First-principles data

[HSE06+D3] 1T-PtS₂, +3% (10-10) biaxial strain, out-of-plane dimension fixed: electron effective mass = 0.34 electron masses
[mBJ] NaBiTi2O6 [R3], +1.2% biaxial strain in the (0001) plane (remark: doubtful): electron effective mass = 2.04 electron masses
[DFT (LDA)] BSe [R-3m]: electron effective mass = 0.34 electron masses
[DFT (r2SCAN)] Rb₂MnBr₄ [Fmmm], -2% strain applied along the [001] axis (remark: doubtful): electron effective mass = 4.39 electron masses
[HSE06+D3] C3H9ClGe [P21/m], at 4 GPa: electron effective mass = 1.22 electron masses
[DFT (PBEsol)] MgCdZnHgTe₄ [Pmm2], +2% strain along [010], no Poisson relaxation: electron effective mass = 0.06 electron masses
[rev-vdW-DF2] ScBiSb₂S₃Te₃ [Pm]: electron effective mass = 0.44 electron masses
[HISS] MnGe₄Se₅ [I4] (remark: not the ground state): electron effective mass = 0.25 electron masses
[rev-vdW-DF2] RuO₄ [C2/c]: electron effective mass = 2.44 electron masses
[SCAN+rVV10] Zr₂N₂O [I4/mmm] (remark: doubtful): electron effective mass = 0.37 electron masses
[TPSS] delafossite ScCuO₂ [R-3m]: electron effective mass = 0.70 electron masses
[DFT (r2SCAN)] Zn3Hg2S4Se [I-4m2]: electron effective mass = 0.11 electron masses
[vdW-DF2] Ga2Te3 [I41md], on the lattice of Al2Te3: electron effective mass = 0.38 electron masses; vs lab value: unstrained Ga2Te3 (α, cubic, F-43m): electron mass = 0.39 m_e
[DFT (LDA)] CaAt2 [P-3m1], +1% biaxial strain in the (0001) plane: electron effective mass = 0.20 electron masses
[r²SCAN+D3(BJ)-ATM] C₇H₆FN₃O₄S₂ [P1] (remark: doubtful): electron effective mass = 5.68 electron masses
[HLE16] C₂₀H₁₈ [C2]: electron effective mass = 4.24 electron masses